Simulation summary

Si-rich a-SiN:H with 13 at.% H (Si52N56H16 model), reaction Si-Si + H2O → Si-OH + H-Si of one molecule with one Si-Si bond, at one 2.34 Å bond picked as typical, with the attacked Si bonded to 3 N and 1 Si, and the leaving Si to 2 N and 2 Si at angles of 98°, 118° and 121° to the bond
functional: rev-vdW-DF2 on r2SCAN+rVV10 geometries
remark: not checked against measurements; the glass is a bond-switching model
pre-reactive complex energy relative to the separated reactants (free molecule and empty glass): 0.71 eV

hydrogenated amorphous silicon carbonitride (SiCN:H) with 39% H (modelled as Si36N22C28H54), reaction Si-CH3 + HCl → Si-Cl + CH4 of one molecule with one Si-CH3 bond, at one 1.87 Å bond picked as typical, with the attacked Si bonded to 4 C, and the leaving C to 3 H and 1 Si at angles of 111°, 111° and 112° to the bond
functional: r2SCAN on r2SCAN+rVV10 geometries
remark: not checked against measurements; the glass is a bond-switching model
pre-reactive complex energy relative to the separated reactants (free molecule and empty glass): -0.35 eV

Si30B8O72 model of borosilicate glass with four B for every 15 Si, reaction B-O + HF → B-F + H-O of one molecule with one B-O bond, at one 1.36 Å bond picked as typical, with the attacked B bonded to 3 O, and the leaving O to 1 B and 1 Si at an angle of 125° to the bond
functional: PBE0-D3(BJ) on r2SCAN+rVV10 geometries
remark: not checked against measurements; the glass is a bond-switching model
pre-reactive complex energy relative to the separated reactants (free molecule and empty glass): -0.38 eV

amorphous SiOₓ with x = 1.5 (modelled as Si44O66), reaction Si-Si + NH3 → Si-NH2 + H-Si of one molecule with one Si-Si bond, at one 2.29 Å bond picked as typical, with the attacked Si bonded to 2 O and 2 Si, and the leaving Si to 1 O and 3 Si at angles of 101°, 104° and 110° to the bond
functional: PBE0-D3(BJ) on r2SCAN+rVV10 geometries
remark: not checked against measurements; the glass is a bond-switching model
pre-reactive complex energy relative to the separated reactants (free molecule and empty glass): -0.60 eV

hydrogenated amorphous SiCN with 21 atomic percent hydrogen (simulated as Si46N32C26H28), reaction Si-H + H2O → Si-OH + H2 of one molecule with one Si-H bond, at one 1.49 Å bond picked for a low transition state, with the attacked Si bonded to 1 H, 1 N and 2 C, and the leaving H to 1 Si
functional: rev-vdW-DF2 on r2SCAN+rVV10 geometries
remark: not checked against measurements; the glass is a bond-switching model; this glass's gap and easiest reactions may be those of defects
pre-reactive complex energy relative to the separated reactants (free molecule and empty glass): -0.84 eV

low-k organosilicate glass (SiCOH) with a 2:3 CH3:Si ratio (Si27C18O45H54 supercell), reaction Si-O + HCl → Si-Cl + H-O of one molecule with one Si-O bond, at one 1.64 Å bond picked for a low product, with the attacked Si bonded to 3 O and 1 C, and the leaving O to 2 Si at an angle of 140° to the bond
functional: r2SCAN on r2SCAN+rVV10 geometries
remark: not checked against measurements; the glass is a bond-switching model
pre-reactive complex energy relative to the separated reactants (free molecule and empty glass): 0.02 eV

amorphous SiBCN with 8% H (modelled as Si28B24N54C8H10), reaction Si-N + H2 → Si-H + H-N of one molecule with one Si-N bond, at one 1.75 Å bond picked as typical, with the attacked Si bonded to 4 N, and the leaving N to 1 B and 2 Si at angles of 109° and 129° to the bond
functional: r2SCAN on r2SCAN+rVV10 geometries
remark: not checked against measurements; the glass is a bond-switching model; this glass's gap and easiest reactions may be those of defects
pre-reactive complex energy relative to the separated reactants (free molecule and empty glass): 0.44 eV

amorphous phase of HfSiO4, reaction Hf-O + HCl → Hf-Cl + H-O of one molecule with one Hf-O bond, at one 2.11 Å bond picked as typical, with the attacked Hf bonded to 6 O, and the leaving O to 1 Si and 2 Hf at angles of 92° and 135° to the bond
functional: rev-vdW-DF2 on r2SCAN+rVV10 geometries
remark: not checked against measurements; a learned potential made the glass; the search is unsure in glasses with a metal
pre-reactive complex energy relative to the separated reactants (free molecule and empty glass): 1.08 eV

borophosphosilicate glass with three B and two P to 14 Si (modelled as Si28B6P4O75), reaction P-O + HF → P-F + H-O of one molecule with one P-O bond, at one 1.56 Å bond picked as typical, with the attacked P bonded to 4 O, and the leaving O to 1 P and 1 Si at an angle of 134° to the bond
functional: r2SCAN on r2SCAN+rVV10 geometries
remark: not checked against measurements; the glass is a bond-switching model
pre-reactive complex energy relative to the separated reactants (free molecule and empty glass): -0.45 eV

amorphous organosilicate dielectric (SiCOH) averaging 0.33 methyl groups per silicon atom (simulated as Si30C10O55H30), reaction Si-O + NH3 → Si-NH2 + H-O of one molecule with one Si-O bond, at one 1.63 Å bond picked for a low transition state, with the attacked Si bonded to 4 O, and the leaving O to 2 Si at an angle of 126° to the bond
functional: r2SCAN on r2SCAN+rVV10 geometries
remark: not checked against measurements; the glass is a bond-switching model
pre-reactive complex energy relative to the separated reactants (free molecule and empty glass): -0.26 eV

amorphous SiO2 of ordinary density, built by bond switching, reaction Si-O + H2O → Si-OH + H-O of one molecule with one Si-O bond, at one 1.63 Å bond picked for a low transition state, with the attacked Si bonded to 4 O, and the leaving O to 2 Si at an angle of 130° to the bond
functional: r2SCAN on r2SCAN+rVV10 geometries
remark: not checked against measurements; the glass is a bond-switching model
pre-reactive complex energy relative to the separated reactants (free molecule and empty glass): -0.11 eV

organosilicate glass (SiCOH) with CH3/Si = 1 (Si22C22O33H66 model), reaction Si-O + HF → Si-F + H-O of one molecule with one Si-O bond, at one 1.63 Å bond picked as typical, with the attacked Si bonded to 3 O and 1 C, and the leaving O to 2 Si at an angle of 148° to the bond
functional: rev-vdW-DF2 on r2SCAN+rVV10 geometries
remark: not checked against measurements; the glass is a bond-switching model
pre-reactive complex energy relative to the separated reactants (free molecule and empty glass): -0.32 eV

hydrogenated amorphous silicon carbide (SiC:H) with 42% H (modelled as Si40C44H60), reaction Si-Si + HF → Si-F + H-Si of one molecule with one Si-Si bond, at one 2.49 Å bond picked for a low product, with the attacked Si bonded to 1 H, 2 C and 1 Si, and the leaving Si to 3 C and 1 Si at angles of 98°, 107° and 135° to the bond
functional: rev-vdW-DF2 on r2SCAN+rVV10 geometries
remark: not checked against measurements; the glass is a bond-switching model
pre-reactive complex energy relative to the separated reactants (free molecule and empty glass): -0.27 eV

amorphous phase of Si2N2O, reaction Si-N + HBr → Si-Br + H-N of one molecule with one Si-N bond, at one 1.72 Å bond picked for a low transition state, with the attacked Si bonded to 1 O and 3 N, and the leaving N to 3 Si at angles of 87° and 122° to the bond
functional: r2SCAN+rVV10
remark: not checked against measurements; a learned potential made the glass
pre-reactive complex energy relative to the separated reactants (free molecule and empty glass): 0.42 eV

fluorinated silica glass (SiOF) at 7 at.% F (simulated as Si36F8O68), reaction Si-O + H2 → Si-H + H-O of one molecule with one Si-O bond, at one 1.63 Å bond picked for a low product, with the attacked Si bonded to 4 O, and the leaving O to 2 Si at an angle of 123° to the bond
functional: PBE0-D3(BJ) on r2SCAN+rVV10 geometries
remark: not checked against measurements; the glass is a bond-switching model
pre-reactive complex energy relative to the separated reactants (free molecule and empty glass): -0.04 eV

organosilicate glass (SiCOH) with CH2 as a quarter of its bridges (modelled as Si32C16O48H32), reaction Si-C + H2O → Si-OH + H-C of one molecule with one Si-C bond, at one 1.87 Å bond picked as typical, with the attacked Si bonded to 2 O and 2 C, and the leaving C to 2 H and 2 Si at angles of 108°, 108° and 120° to the bond
functional: r2SCAN on r2SCAN+rVV10 geometries
remark: not checked against measurements; the glass is a bond-switching model
pre-reactive complex energy relative to the separated reactants (free molecule and empty glass): -0.27 eV